DFT-r2SCAN gives the (20-21) surface of SmPtCd [P-62m] a surface energy σ of 1.11 J/m2. DFT-r2SCAN predicts that GdFe2Ge2 [I4/mmm] has a bulk modulus of 112 GPa. DFT-r2SCAN gives LiCo11Ga24 [I4/mmm] an average volume per atom of 14.7 A^3/atom. r²SCAN+rVV10 predicts that ZrP2S7(110) [Fddd] has a surface energy σ of 0.28 J/m2. r²SCAN+U+rVV10 predicts that the (310) surface of spinel MnFe2O4 [Fd-3m] has a surface energy σ of 1.66 J/m2. DFT-r2SCAN predicts that Pd4Ge(1-11) [P-1] (remark: on (1−11), with the saddle 0.63 eV below the gas) has a r2SCAN activation energy for H2S dissociation from the gas phase of 0.00 eV. r²SCAN+rVV10 gives SrMg2Bi2 [P-3m1] a magnetization M of 0.00 Bohr magnetons per atom. DFT-r2SCAN gives Ba3SbN [Pnma] a ρ of 5.43 g/cm^3, a decomposition energy (negative if stable) of 59 meV atom⁻¹ and a cohesive energy Ec of 3.72 eV per atom. DFT-r2SCAN gives Zr10In3Sb3(100) [Fmm2] a work function of 3.56 eV. DFT-r2SCAN gives half-Heusler MnPtSb(100) a work function of 4.60 eV. DFT-r2SCAN gives Li5AlSi2O8 [P21] a ρ of 2.56 g/cm^3, a decomposition energy (negative if stable) of 21 meV atom⁻¹ and a cohesive energy Ec of 5.49 eV per atom. r²SCAN+rVV10 predicts that In2SbS [P4/mmm] has a magnetization M of 0.00 Bohr magnetons per atom. DFT-r2SCAN gives DyUN2 [R-3m] (remark: 4f moments left out) a magnetization M of 0.00 Bohr magnetons per atom. DFT-r2SCAN predicts that ZrTe4(211) [I41/a] has a surface energy σ of 0.16 J/m2. DFT (LDA) gives Pd5Al2Si(121) [Pbam] a surface energy σ of 1.84 J/m2. DFT-r2SCAN gives holmium phosphate(130) [P21/c] a surface energy σ of 0.81 J/m2. r²SCAN+rVV10 predicts that Cu2CdSnTeS3 [Cm] has a shear elastic modulus of 23 GPa and an E-modulus of 62 GPa. r²SCAN+rVV10 gives La2Zn5Al [Cmcm] an average volume per atom of 20.7 A^3/atom. RPBE gives KSn3As3(001) [Pnma] (remark: on (001), C next to K, O to K and Sn) an activation barrier Ea for dissociating gaseous CO2 on the surface, calculated with the RPBE functional of 1.181 eV, a RPBE energy barrier for CO2 dissociation from the molecularly adsorbed state of 1.32 eV and a CO2 dissociation TS energy (RPBE) of 1.18 eV. DFT-r2SCAN predicts that LiTi2O4 spinel (element: H) has an average binding energy Eb of H inserted into the lattice voids of -0.40 eV and a ΔV/V0 on H insertion of 69.7 %. DFT-PBEsol predicts that Nb2Fe3Co [P63/mmc] has a computed band gap of 0.00 eV. DFT-r2SCAN predicts that inverse Heusler Fe2CoGa(110) has a surface energy σ of 1.95 J/m2. r²SCAN+rVV10 gives TlIn3S5 [C2/m] a computed band gap of 2.09 eV. DFT-HSE06 gives PdSbO4 [Cmmm] a computed band gap of 0.00 eV.